When wurtzite CdS (P63mc) is calculated with GW (G₀W₀@PBE), the calculated min. direct gap is 1.962 eV. In experiments on CdS (P63mc), the band gap is 2.53 eV (298 K).